Calculated properties

Sc5AgS8 [I-4m2], selenium at the sulfur position (Se_{S}) (next to 4 Sc), 1-in-16 replacement by r²SCAN => cell length a 7.611 Å, c 10.76 Å, average distance from the impurity site to the 4 nearest atoms 2.705 Å, ΔV_atom/V_atom 0.913 %
MgPb2SSe2 [P3m1], neutral lead-on-sulfur antisite (Pb_{S}), 24-atom host supercell, chemical potentials taken from the elemental phases by MS-B86bl => formation energy E_f 3.41 eV
SrSn2Te3 [C2/m], sulfur at the tellurium position (S_{Te}) (site 1 of 2), 1-in-15 replacement by r2SCAN-L (remark: doubtful: it includes the strain energy of another functional's geometry) => substitution energy E_sub -0.57 eV
HfTaSnSe6 [Cm] by TM => average DOS within approximately ±0.2 eV of the Fermi level 0.245 states/eV per atom
YNiCu [Pmma], neutral Ni vacancy, 24-atom cell by r²SCAN => average DOS within approximately ±0.4 eV of the Fermi level 0.640 states/eV per atom
ScNi2Cu4 [I4/mmm], tantalum at the scandium position (Ta_{Sc}), 1-in-4 replacement by r2SCAN+SOC => substitution energy E_sub 1.85 eV
CuBO2 [I-42d] by r²SCAN => V/N 8.0 Å^3/atom
NbVO5 [C2/m], tin at the niobium position (Sn_{Nb}), 1-in-6 replacement by r2SCAN+D3(BJ) (remark: doubtful: a label or description may not fit the structure that was computed) => cell length a 10.23 Å, length of lattice vector b 3.716 Å, c 10.89 Å
YRh7 [Fm-3m] by HSE => average DOS within approximately ±0.4 eV of the Fermi level 0.623 states/eV per atom
Rb2PdSSe [Imm2] by GGA-PBEsol (remark: doubtful) => orientationally averaged effective hole mass (harmonic average) 1.428 m_e
HfAuIn [Cmcm], (001) surface, 5.1 Å film by PET-OMAD-S (machine-learned potential) => surface energy γ 1.37 J/m2
YHOS [P21/m], magnesium at the yttrium position (Mg_{Y}), 1-in-8 replacement by HSE => calculated widest DOS gap near the Fermi level EF 3.503 eV, calculated energy gap between occupied and unoccupied states 0.000 eV
Ir3Co [R-3m] by BEEF-vdW => net magnetic moment μ 0.42 μB per atom
SrZnAsF, (100) slab, thickness: approx. 8 Å by HSEsol => VBM depth below vacuum 4.06 eV
CoSeBr [P-1] by HSE => calculated widest DOS gap near the Fermi level EF 1.879 eV, calculated energy gap between occupied and unoccupied states 1.879 eV
InSnBi, (100) slab, thickness: approx. 9 Å by GGA-PBEsol => E_vac − EF 3.99 eV
Sr4Ag3AuBi4 [P-43m] by r²SCAN => bulk modulus K 44 GPa
Nb2Pt3 [Fmmm] by GGA-PBEsol => V/N 15.7 Å^3/atom
W2RuCuAl4 [Pmm2], silicon at the aluminum position (Si_{Al}) (next to 6 Al, 2 Cu and 4 W), 1-in-16 replacement by GGA-PBEsol => average DOS within approximately ±0.4 eV of the Fermi level 0.501 states/eV per atom
K2Rb3AuO2Te [Pmm2] by OFR2 => V/N 31.4 Å^3/atom
(101)-oriented Zr5Fe4Rh surface [P4/mmm], 12.4 Å thick by HSE => average DOS within approximately ±0.2 eV of the Fermi level 0.497 states/eV per atom, spin polarization ratio near the Fermi energy -0.24 %, largest atomic spin magnetic moment 3.054 μB
Mg4IrZn [I4/m], rhodium at the iridium position (Rh_{Ir}), 1-in-10 replacement by mBEEF (remark: doubtful: it includes the strain energy of another functional's geometry) => substitution energy E_sub -0.30 eV
Ba4ZnCuH12 [Cmmm] by OFR2 => calculated energy gap 0.00 eV
Mn3Sn [P63/mmc], (0001) surface, 8.5 Å film by r²SCAN (remark: doubtful: it includes the strain energy of another functional's geometry) => surface energy γ 0.94 J/m2
BaSrSeTe [R3m], (11-20) surface, 11.6 Å film by GGA-PBEsol => VBM depth below vacuum 3.96 eV
ZnRe2O8 [P-3m1], two-dimensional crystal, 1-layer slab by SevenNet-l3i5+D3(BJ) (machine-learned potential) => heat of formation -1.51 eV atom⁻¹
Sn2Ge2TeSe3 [Cm] by HSE => calculated energy gap 0.53 eV
GdBiO4 [C2/c], tin at the bismuth position (Sn_{Bi}), 1-in-4 replacement by GGA-PBEsol => cell spin magnetic moment 27 μB, largest atomic spin magnetic moment 6.841 μB
Cs2AgCoI5Cl [Cm] by DFT-LDA (remark: doubtful: it includes the strain energy of another functional's geometry) => energy relative to the composition-weighted average of Cs2AgCoCl6 and Cs2AgCoI6 in their P-3m1 forms 4.978 meV/atom
RuInO4, (001) slab, roughly 8 angstroms thick, using the ordered phase's crystallographic axes, outermost oxygen atoms replaced by selenium by GGA-PBEsol => E_vac − EF 5.28 eV
Sc4IrCuAuIn [P2/m] by HSE => heat of formation -0.73 eV atom⁻¹
(100)-oriented LaNiBN surface [P4/nmm], 5.6 Å thick by r²SCAN (remark: doubtful) => average DOS within approximately ±0.2 eV of the Fermi level 0.518 states/eV per atom